Computed values

Mo3Ti2S5Se5 (space group Cm)
functional: rVV10
volume: 20.7 Å³ per atom

Ir (iridium) (space group P63/mmc), (0001)-oriented surface, d_slab = 15.5 Å
functional: HSE06
remark: doubtful: it includes the strain energy of another functional's geometry
surface energy: 2.91 J/m²

Ba2ZrTiO6 (space group P4mm), neutral O vacancy (next to 1 Ti and 1 Zr), 30-atom cell
functional: PBEsol
remark: doubtful: it relaxed to a cell whose proportions differ from the given one's by over 8%
net spin moment of the cell: 1.556 μB
largest spin moment on one atom: 0.182 μB

Al2In (space group P-3m1), cadmium replacing aluminum (Cd_Al), sublattice concentration 1/18
functional: AM05
remark: doubtful: it includes the strain energy of another functional's geometry
substitution energy: -0.02 eV